Computed values

When tetragonal ScMnAl₄ intermetallic in I4/mmm is calculated with DFT-r2SCAN, the B_0 is 93 GPa.
When alpha-Zr₅Si₄ is calculated with DFT-r2SCAN, the B_0 is 140 GPa.
We ran r2SCAN+rVV10 on monoclinic SrB₂S₄ in P2₁/c and found that its B_0 is 54 GPa.
We ran DFT-r2SCAN on tetragonal Rh₅HgGa₄ intermetallic in P4/mmm and found that its B_0 is 191 GPa.
We ran r2SCAN+rVV10 on BaPbI4 in C2/m and found that its B_0 is 12 GPa.
When orthorhombic Zr₃GaO (zirconium gallium oxide) in Cmcm is calculated with DFT (LDA), the B_0 is 165 GPa.
We ran DFT-r2SCAN on orthorhombic indium(III) chloride (InCl₃) in Cmcm and found that its B_0 is 27 GPa.
When rhombohedral ZrTi₂Ni₉ intermetallic in R-3m is calculated with DFT-r2SCAN, the B_0 is 204 GPa.
When rhombohedral Pd₂Ag₃ intermetallic in R-3m is calculated with DFT-r2SCAN, the B_0 is 133 GPa.
When tetragonal CoSi₄ (cobalt silicide) in I4/mmm is calculated with DFT-PBEsol, the B_0 is 154 GPa.
We ran DFT-r2SCAN on tetragonal Fe₃Pd₄ intermetallic in I4/mmm and found that its B_0 is 179 GPa.
When tetragonal CuGa₃As₂Se₂ in P-4m2 is calculated with r2SCAN+rVV10, the B_0 is 74 GPa.
We ran r2SCAN+rVV10 on tetragonal Ag₂CdSiTe₄ in I-42m and found that its B_0 is 48 GPa.
When hexagonal Er₂Zr₃Sn₄ intermetallic in P6₃/mcm is calculated with DFT-r2SCAN, the B_0 is 89 GPa.
We ran DFT-PBEsol on orthorhombic Ca₃Pt₂Ge₃ (calcium platinum germanide) in Cmcm and found that its B_0 is 77 GPa.
When tetragonal LaMgSb₂ (lanthanum magnesium antimonide) in P4/nmm is calculated with DFT-r2SCAN, the B_0 is 52 GPa.
We ran DFT-r2SCAN on tetragonal RuGe₄ (ruthenium germanide) in I4/mcm and found that its B_0 is 91 GPa.
We ran DFT-PBEsol on tetragonal CaRu₂Al₂B (calcium ruthenium aluminum boride) in P4/mmm and found that its B_0 is 132 GPa.
We ran DFT-r2SCAN on hexagonal NdZnGe (neodymium zinc germanide) in P6₃/mmc and found that its B_0 is 81 GPa.
When Ti5In2Al in I4/mmm is calculated with r2SCAN+rVV10, the B_0 is 107 GPa.
When orthorhombic PbSc₃Te₂ (lead scandium telluride) in Immm is calculated with r2SCAN+rVV10, the B_0 is 67 GPa.
When Nd2Hg7 in P-3m1 is calculated with DFT-r2SCAN, the B_0 is 61 GPa.
We ran DFT-r2SCAN on monoclinic Ra₅ScO₆ (radium scandium oxide) in C2/m and found that its B_0 is 71 GPa.
When orthorhombic HfPtZn intermetallic in Cmcm is calculated with DFT-PBEsol, the B_0 is 175 GPa.
We ran DFT-r2SCAN on orthorhombic Ag₆ZnSn intermetallic in Pmm2 and found that its B_0 is 95 GPa.
We ran r2SCAN+rVV10 on tetragonal RbDySe₄ (rubidium dysprosium selenide) in P4/nbm and found that its B_0 is 41 GPa.
We ran r2SCAN+U on monoclinic potassium tetrachromate (K₂Cr₄O₁₃) in Pc and found that its B_0 is 16 GPa.
We ran r2SCAN+rVV10 on Cu2MgZrSe4 in I-42m and found that its B_0 is 64 GPa.
When monoclinic Cu₂GeTe₂S in Cc is calculated with DFT-r2SCAN, the B_0 is 60 GPa.
We ran DFT-r2SCAN on Cu2Sb-type manganese aluminum germanide and found that its B_0 is 110 GPa.
We ran DFT-r2SCAN on tetragonal Cu₄Zn intermetallic in I4/m and found that its B_0 is 152 GPa.
When Ba3Bi2Se6 in C2/m is calculated with r2SCAN+rVV10, the B_0 is 42 GPa.